Pt5In(100) surface (C2/m, monoclinic), 9.2 Å thick film / r2SCAN / surface energy: 1.4 J/m2
LaPtAl (Pnma), (001) surface, 7.8 Å film / MS-PBEl (remark: doubtful: it includes the strain energy of another functional's geometry) / surface energy: 1.2 J/m2
Nb3Ru(110) surface (Cmcm, orthorhombic), 10.4 Å thick film / HSE06 (remark: doubtful: it includes the strain energy of another functional's geometry) / surface energy: 3.1 J/m2
Ga2GeS(110) surface (I-42d, tetragonal), 7.9 Å thick film / MACE-MPA-0+D3(BJ) (machine-learned potential) / surface energy: 0.7 J/m2
ZnCN2(11-20) surface (R-3m, rhombohedral), 9.7 Å thick film / LDA (remark: doubtful: it includes the strain energy of another functional's geometry) / surface energy: 0.8 J/m2
TiVGe (Pnma), (100) surface, 9.9 Å film / MACE-MPA-0 (machine-learned potential) / surface energy: 2.3 J/m2
Sr2TcO4(001) surface (I4/mmm, tetragonal), 19.2 Å thick film / LDA (remark: doubtful: it includes the strain energy of another functional's geometry) / surface energy: 1.0 J/m2
Au6Ag5Ge (Immm), (001) surface, 12.2 Å film / r2SCAN+SOC (remark: doubtful: it includes the strain energy of another functional's geometry) / surface energy: 1.1 J/m2
Pd3S2(10-11) surface (R32, rhombohedral), 8.7 Å thick film / r2SCAN / surface energy: 0.6 J/m2
BaCdAsF(100) surface (P4/nmm, tetragonal), 8.8 Å thick film / WC (remark: doubtful: it includes the strain energy of another functional's geometry) / surface energy: 0.8 J/m2
TaNi4Al5(101) surface (P4/mmm, tetragonal), 11.2 Å thick film / r2SCAN+rVV10 (remark: doubtful: it includes the strain energy of another functional's geometry) / surface energy: 2.7 J/m2
TaRu3Si2(101) surface (P4/mmm, tetragonal), 11.1 Å thick film / optB88-vdW (remark: doubtful: it includes the strain energy of another functional's geometry) / surface energy: 2.6 J/m2